Simulation summary

Task: estimate the HSE06@PBE result for the (100) MgZnO2 surface (Pmn2_1, #31) (8.2 Å thick layer).
Answer: VBM depth below vacuum 7.21 eV

Q: What does WC give for Pd3Ga (Pm-3m) (remark: doubtful)?
A: The density of electronic states g(E) within roughly 0.4 eV on either side of the Fermi level is 0.750 states/eV per atom.

Task: estimate the DFT (PBE) result for S substituting for C (site 3 of 5) in Si6C5Ge (Cm) (1 in 15).
Answer: lattice constant a 11.16 Å, lattice parameter b 3.192 Å, c-axis lattice parameter 9.800 Å, avg. dopant–NN distance 2.177 Å and volume change per atom 3.656 %

Q: What does rev-vdW-DF2 give for HfZrTiSe6 (R3, #146) (remark: doubtful)?
A: The density of electronic states g(E) within roughly 0.2 eV on either side of the Fermi level is 0.148 states/eV per atom.

Task: estimate the DFT (PBE) result for Ag2Co2AlGaO6 (Pmm2, #25) (remark: not the ground state; doubtful: the cell and its end members may not have kept one structure).
Answer: AgCoGaO3–AgCoAlO3 mixing energy (Pmn21 endmembers as reference) 4.034 meV per atom

Task: estimate the DFT (PBEsol) result for HfRuTiN3 (Imm2, #44).
Answer: formation enthalpy -1.17 eV atom⁻¹

Task: estimate the SevenNet-0 (machine-learned potential) result for the (10-10) surface of wurtzite BeO (P63mc) (11.7 Å film).
Answer: surface energy per unit area 1.21 J m-2

Q: What does PET-MAD-S 1.6 (machine-learned potential) give for the (10-10) surface of In6SbAs2P3 (P31m) (19.5 Å film)?
A: The surface energy per unit area is 0.53 J m-2.